Calculated properties

Compound, System, Theory, Remark, Reaction entropy change ΔS at 298 K and a pressure of 1 bar [J/(mol K)], ΣZPE(products) − ΣZPE(reactants) [kJ/mol]
ligand-exchange pathway from Sn(CH₃)₄ + BH₃ to SnH(CH₃)₃ + BH₂CH₃ in the gas phase, -, ωB97X-D3(BJ), -, 27.9, 1.8
gas-phase reaction Mo(cyclo[CH2CHCHCHCHCHCH])(CO)2 + Si(OH)(OSiH3)3 → MoH(OSi(OSiH3)3)(cyclo[CH2CHCHCHCHCHCH])(CO)2, second reactant: a molecular model of a lone silanol; surface modeled: silica, ωB97X-D3(BJ), the path may end in a higher isomer of the product, -224.1, -0.3